DFT results

We ran r2SCAN+rVV10 on a surface Pt atom (bonded to H and 9 Pt; level with the adsorbate-free surface's top heavy atom; one of 2 alike) beside reacted SiHMe3 (split into C3H9Si (on Pt) and H (on Pt)) on clean Pt(111) (surface coverage 0.94 nm⁻²) (remark: other products may be lower) and found that its Pt–H bond length is 1.82 Å, its minimum Pt–Pt bond length is 2.74 Å and its Pt-Pt bond length (max) is 2.90 Å.